DFT results

Q: What does r²SCAN give for a Zn atom (bonded to 4 O; 3.97 Å from the defect) at interstitial H (charge +1; as a hydroxyl; nearest metals Zn at 2.4 Å, Zn at 2.4 Å, In at 2.7 Å, In at 2.8 Å and In at 2.8 Å) in amorphous indium gallium zinc oxide with an atomic ratio of In:Ga:Zn = 2:1:3 (remark: such values missed their lab check; a learned potential made the glass)?
A: The C_Q(⁶⁷Zn) is -12.2 MHz and the asymmetry ηQ of the quadrupole coupling tensor is 0.88.

Task: estimate the r²SCAN result for Ir on Hf's site in monoclinic HfO2 (P21/c) (charge -1, atom: O with 1 Ir at 2.02 Å and 2 Hf at 2.03 to 2.07 Å, 2.0 Å from the defect).
Answer: net Bader charge on O in the ground state -1.16 e and shift in the QTAIM atomic charge of O from its value in the defect-free crystal 0.13 e

Q: What does ωB97M(2)//PBE0-D3(BJ) give for the gas-phase reaction TaMe4 → TaMe3 + Me (remark: a ground state's spin is unsure)?
A: The bond dissociation enthalpy, ΔH_298 is 303.0 kJ/mol.

Q: What does r2SCAN+rVV10 give for Ru(EtCp)2 adsorbed on hydroxylated α-Al2O3(0001), with 15.3 bridging OH per nm² (undissociated, 0.73 molecules/nm²)?
A: The nearest nonbonded approach of adsorbate H to surface O is 2.11 Å and the largest change in Ru–C bond distance upon adsorption is 0.021 Å.

Task: estimate the LAK on r2SCAN geometries result for an O atom (bonded to 2 In and 1 Zn; to 3 In without the defect; 1.58 Å from the defect) at interstitial H (charge -1; as a hydroxyl; nearest metals In at 2.6 Å, In at 2.7 Å, In at 2.8 Å, In at 2.8 Å and Zn at 3.1 Å) in amorphous indium gallium zinc oxide with an atomic ratio of In:Ga:Zn = 4:2:3 (remark: such values missed their lab check; a learned potential made the glass; it may ionize in a larger cell; metals trap two of the electrons, and in HSE06 such forms are almost never as stable as charge +1; includes a lasting rearrangement of the glass).
Answer: C_Q (e²qQ/h) of ¹⁷O 2.80 MHz

Task: estimate the optB88-vdW//rev-vdW-DF2 result for CH3NHCH2* → CH3NHCH* + H* on Ru(10-11) (remark: the same calculation in rev-vdW-DF2 missed its lab check).
Answer: barrier height from the adsorbed reactant to the transition state 0.39 eV

Task: estimate the r²SCAN result for Ti at the coincidence interface of Cu(111) with N-terminated wurtzite AlN(000-1) (substituting on the most compressed Cu site, one solute atom per 0.72 nm², matched at 13:9 surface cells, rotated by 13.9°, AlN strained by -2.2% and -2.2%) (remark: not checked against measurements; an idealized interface, with no sites tried inside the AlN).
Answer: segregation energy relative to a substitutional site in bulk Cu (negative = favorable segregation) -0.21 eV

Task: estimate the harmonic transition-state theory on RPBE//rev-vdW-DF2 result for CH2NH2* ⟶ CH2NH* + H* at the Si-terminated (011) facet of PtSi (lattice constants b < a < c).
Answer: log₁₀ of the forward rate constant kf (s⁻¹) at 200 °C 3.9, log₁₀ of the forward rate constant kf (s⁻¹) at 300 °C 5.4, log₁₀ of the forward rate constant kf (s⁻¹) at 400 °C 6.5 and log10 of the backward rate constant in site⁻¹ s⁻¹ at 300 °C and unit coverages -0.2

Task: estimate the ωB97X-D3(BJ) result for the oxidative addition (OA) saddle point of the gas-phase reaction IrCl(CO)2 + SiH2Cl2 → Ir(SiH2Cl)Cl2(CO)2 (singlet-state reaction).
Answer: absolute value of the imaginary frequency 84 cm⁻¹ and q_Hirshfeld (first reactant fragment) 0.00 e

Q: What does rev-vdW-DF2//r2SCAN+rVV10 give for the reaction HfCp(NMe2)3 → C11H22HfN3* + H* (by C-H scission; HfCp(NMe2)3 = (cyclopentadienyl)tris(dimethylamido)hafnium) at a full inhibitor layer of iodoethane (bound by EtI → C2H4* + I* + ½ H2; 2.7 per nm²) on bare W(110) slab (1.48 nm² surface unit cell) (remark: not checked against measurements; an unconfirmed saddle; the inhibitors move aside, over an unknown barrier)?
A: The TS energy relative to separated reactants is 0.20 eV, the activation energy from the adsorbed state is 0.85 eV and the ΔE‡ shift of the TS level by the inhibitor (inhibited − uninhibited, best site on each) is 2.86 eV.

Task: estimate the PBEsol (partly with r2SCAN force constants) + T-matrix and Boltzmann transport result for As on Si's site in diamond cubic Si (Fd-3m) (charge +1, no free-carrier scattering) (remark: the same calculation in r2SCAN missed its lab check on dopants that give free carriers).
Answer: defect density threshold for 10% suppression of κph at T = 300 K 1.2e+19 per cm³ and defect density threshold for 50% suppression of κph at T = 300 K 2.5e+20 per cm³

Q: What does ωB97M-V//ωB97X-D3(BJ) give for the gas-phase ion-pair formation e⁻ + IrCp(C2Me2)(CO) → IrCp(C2Me2)⁻ + CO⁺ + e⁻ (C2Me2: 2-butyne) (remark: not checked against measurements)?
A: The thermodynamic energy threshold E_thr at 0 K is 15.19 eV.

Task: estimate the r2SCAN with semicore states result for an In atom (bonded to 5 O at 2.02 to 2.22 Å) in amorphous indium gallium zinc oxide with an atomic ratio of In:Ga:Zn = 10:1:1 (no defects, quench #2) (remark: such values missed their lab check, which had only other elements; a learned potential made the glass).
Answer: ¹¹⁵In C_Q -211 MHz

Task: estimate the r2SCAN-D4//ωB97X-D3(BJ) result for dissociative electron attachment to gas-phase SiH3Br yielding Br⁻ and SiH3 (remark: not checked against measurements).
Answer: thermodynamic energy threshold E_thr at 0 K 0.51 eV

Q: What does r²SCAN give for Fe_Cu in Cu2O (Pn-3m, No. 224)?
A: The number of singly occupied orbitals in the +1 charge state is 4, the number of singly occupied orbitals in the 0 charge state is 3, the μ_Fe in the PAW sphere at defect charge state q = +1 is 3.28 Bohr magnetons and the μ_Fe in the PAW sphere at defect charge state q = 0 is 3.04 Bohr magnetons.

Q: What does rev-vdW-DF2 give for Cl in place of one Mo atom 4.0 Å below the stepped Mo(321) surface (remark: this method missed its lab check on pure metals)?
A: The substitution energy ΔE_sub (Cl source: HCl gas minus 0.5 H2, Mo sink: solid Mo) is 3.61 eV.

Task: estimate the r2SCAN+rVV10 result for the reaction Mg-O + H2O → Mg-OH + H-O of one molecule with one Mg-O bond in MgAl2O4 in the amorphous state (at one 2.27 Å bond chosen for a low-lying TS, where the attacked Mg has 5 O neighbors and the leaving O has 2 Al and 2 Mg, at 86°, 89° and 127° to the bond) (remark: this method missed its lab check on reaction energies; a learned potential made the glass; other bonds change too; the search is unsure in glasses with a metal).
Answer: ΔG of reaction at 25 °C, 1 bar per gas 0.08 eV, ΔG of reaction at 400 °C, 1 bar per gas 0.74 eV and ΔG of reaction at 900 °C, 1 bar per gas 1.59 eV

Q: What does transition-state theory on r2SCAN+rVV10 give for the reaction Ru(tmm)(CO)3 → Ru(tmm)(CO)2* + CO (Ru(tmm)(CO)3 = tricarbonyl(trimethylenemethane)ruthenium) at a full inhibitor layer of acetylacetone (enol) (bound by Hacac + OH* → C5H7O2* + H2O; 2.0 per nm²), less one molecule per cell, on a-TiO2 with an OH site density of 4.1 sites/nm² (1.46 nm² slab cell, gas phase at 10 Pa) (remark: not checked against measurements; one patch of a glass that a learned potential made; with estimated vibrations)?
A: The Arrhenius activation energy of the gaseous product's desorption step, 250 °C is 0.24 eV, the log10 of the pre-exponential factor for product desorption in s⁻¹ at 250 °C is 14.3 and the log10 of the rate coefficient for desorption of the gaseous product in s⁻¹ at 250 °C is 12.0.

Task: estimate the PBEsol on rescaled r2SCAN geometries result for C bound to the N vacancy in ZrN (Fm-3m, No. 225) (remark: not checked against measurements).
Answer: log₁₀ cv for 50% C trapping at 100 °C (cv in vacancies per host atom) -78.9, log₁₀ cv for 50% C trapping at 400 °C (cv in vacancies per host atom) -43.5 and log₁₀ cv for 50% C trapping at 800 °C (cv in vacancies per host atom) -27.0

Task: estimate the LAK on r2SCAN geometries result for an O atom (bonded to 2 In and 1 Zn at 2.01 to 2.24 Å) in a-InZnO (In:Zn = 1:1) (no defects, quench #2) (remark: such values missed their lab check; a learned potential made the glass; the sign means little, as η is near 1).
Answer: C_Q (e²qQ/h) of ¹⁷O -3.21 MHz

Task: estimate the r²SCAN result for a Ga atom (bonded to 4 O; 3.75 Å from the defect) at interstitial H (charge -1; as a hydroxyl; nearest metals In at 2.4 Å, Ga at 2.5 Å, In at 2.5 Å, In at 2.7 Å and Ga at 3.0 Å) in a-InGaO (In:Ga = 1:1) (remark: not checked against measurements; a learned potential made the glass; metals trap two of the electrons, and in HSE06 such forms are almost never as stable as charge +1; includes a lasting rearrangement of the glass; without the cell's charged background, about 0.2 eV higher per unit of positive charge; with the core hole its sign may differ).
Answer: Ga 1s binding energy shift in the initial-state approximation, relative to the Ga mean in the pristine film -0.36 eV and initial-state ΔBE(Ga 1s) vs. the same atom without the defect -0.30 eV

Task: estimate the LAK on r2SCAN geometries result for an O atom (bonded to 1 In, 1 Ga and 2 Zn; 3.08 Å from the defect) at an O vacancy holding one H (charge -1; as H on metal; the missing O was bonded to 4 In; nearest metals Ga at 1.7 Å, In at 1.7 Å, In at 1.8 Å, In at 3.2 Å and Zn at 3.6 Å) in amorphous In-Ga-Zn oxide (In:Ga:Zn = 4:1:1) (remark: such values missed their lab check; a learned potential made the glass; it may ionize in a larger cell; metals trap two of the electrons, and in HSE06 such forms are almost never as stable as charge +1).
Answer: C_Q (e²qQ/h) of ¹⁷O 2.65 MHz

Task: estimate the rev-vdW-DF2 result for the reaction Al(CH2CHCH2)(N(CH3)2)2* → Al(CH2CHCH2)(N(CH3)2)* + N(CH3)2* on Al/Ir-terminated IrAl(110) (remark: this method missed its lab check).
Answer: barrier height from the adsorbed reactant to the transition state 0.97 eV and apparent activation energy relative to the gas-phase reactant -2.62 eV

Task: estimate the ωB97M-V//ωB97X-D3(BJ) result for the gas-phase dissociation HfCl3(OSiMe3)⁺ → HfCl3⁺ + OSiMe3 (remark: not checked against measurements).
Answer: E_diss at 0 K 4.38 eV

Task: estimate the RPBE//r2SCAN+rVV10 result for the removal of one surface atom as AlCl3(g) on Cl-covered Al(111) at a coverage of 4.8 Cl atoms/nm², starting from the clean surface (surface unit cell of 0.83 nm²) (remark: not checked against measurements; a rebuilt layer, which a real surface needn't reach; an upper bound).
Answer: ΔE_rem (minimum over sites found, any ligands supplied by the surface) 0.53 eV

Q: What does HSEsol give for C_N in sinoite (Si2N2O) (most favourable atomic arrangement for each defect charge) (remark: not checked against measurements)?
A: The (0/-) CTL above the VBM is 2.62 eV, the pressure coefficient of the (0/-1) charge transition level with respect to the valence band edge is 16 meV/GPa and the pressure coefficient of the depth of the (0/-1) charge transition level below the conduction band edge is 43 meV/GPa.

Q: What does DLPNO-CCSD(T)/CBS//B3LYP-D4 plus ωB97M-V/SMD solvation give for the aqueous reaction HCl + Mo(O)2(OH)(OMo(O)2(OH)) → Mo(O)2Cl(OH) + Mo(O)2(OH)2 (undissociated molecules at 1 mol/L in pure water, no explicit solvent) (remark: checked against only a few measurements)?
A: The ΔG of reaction (25 °C) is -7.6 kJ/mol.

Q: What does r2SCAN+rVV10 give for dicobalt hexacarbonyl tert-butylacetylene adsorbed on bare Cu(111) (undissociated, 0.67 molecules/nm²) (remark: partly dissociated, with a bond stretched by over 18%)?
A: The surface deformation energy is 0.38 eV, the deformation energy of the adsorbate is 5.89 eV, the adsorbate-slab interaction energy, excluding deformation energies is -8.50 eV and the E_ads,nl (nonlocal dispersion part of the adsorption energy) is -1.41 eV.

Q: What does DD-PBE0 give for F occupying the oxygen site in a-In2O3 (O site with In nearest neighbors at 2.13, 2.14, 2.31 and 2.34 Å before doping, EC − EF = 0, energies referred to ½F2 and ½O2) (remark: a learned potential made the glass; not checked against measurements; one site in one model; the ion has left its site, so it's more like an interstitial near a neutral vacancy)?
A: The formation energy in charge state -1 is -0.38 eV.

Q: What does r²SCAN give for an O atom (bonded to 3 Ga; 3.72 Å from the defect) at interstitial H (charge -1; as a hydroxyl; nearest metals Ga at 2.6 Å, Ga at 2.6 Å, Ga at 2.8 Å, Ga at 2.9 Å and Ga at 3.1 Å) in Ga2O3 in the amorphous state (remark: such values missed their lab check; a learned potential made the glass; metals trap two of the electrons, and in HSE06 such forms are almost never as stable as charge +1; includes a lasting rearrangement of the glass)?
A: The C_Q (e²qQ/h) of ¹⁷O is 6.23 MHz and the asymmetry ηQ of the quadrupole coupling tensor is 0.52.

Q: What does r2SCAN + T-matrix and Boltzmann transport give for Zn_Si in β-Si3N4 (-2 charge state, 1 × 10²⁰ defects per cm³, excluding scattering by free carriers, isotropic average) (remark: this method missed its lab check on dopants that give free carriers; the defect's scattering is probably a little low; may not be converged in the phonon mesh; this method makes the pure crystal's conductivity far too high)?
A: The lattice thermal conductivity κL at 200 K is 113 W m⁻¹ K⁻¹, the lattice thermal conductivity κL at 400 K is 61.8 W m⁻¹ K⁻¹ and the lattice thermal conductivity κL at 600 K is 44.9 W m⁻¹ K⁻¹.

Task: estimate the r²SCAN result for F_i in a-Ga-Zn-O (Ga:Zn = 1:1) (site of a twofold-coordinated fluoride anion at charge -1, F–Ga and F–Zn distances of 1.88 and 2.15 Å respectively, Fermi energy at the conduction band edge, with respect to ½F2) (remark: a learned potential made the glass; not checked against measurements; one site in one model).
Answer: formation energy in charge state -1 -3.78 eV